compound  case  functional  remark  F binding energy relative to interstitial F 7.0 Å into a-InGaZn4O7, positive if bound, EF at the VBM of a-InGaZn4O7 [eV]
V_O–F complex near the a-Al2O3/a-InGaZn4O7 interface  at a depth of 2.2 Å in amorphous InGaZn4O7 from interface 1  DFT-HSE06  one site in one model; a lower structure may be missing; not checked against measurements  2.13